- AgPS₄Zn [I4̄, no. 82], at 300 K: r2SCAN lattice contribution to the thermal conductivity 1.8 W/m·K, lattice thermal conductivity without isotope scattering 1.8 W/m·K, lattice thermal conductivity κL for 100 nm grains 1.1 W/m·K, phonon thermal diffusivity Dph 1.1 mm²/s, heat capacity at constant volume (Cv) 1.62 MJ/(m³ K), heat-capacity-weighted anharmonic linewidth (% of frequency) 3.2